Calculations on a sheet of InSe (-1.2% uniaxial strain in its plane, at right angles to a shortest lattice vector) with GGA-PBE yield a mean NN distance of 2.666 angstrom, a geometric thickness (center to center of the outermost atoms) of 5.392 angstrom, a shortest In–neighbor distance in the first coordination shell of 2.666 angstrom, a longest In–X distance (X = first-shell neighbor) of 2.815 angstrom and a resulting in-plane strain in the transverse direction of 0.344 %.

With PBE+U, we obtain for Cr2AgO4 (chromium silver oxide) (Fd-3m, no. 227) a V/N of 11.9 Å3/atom.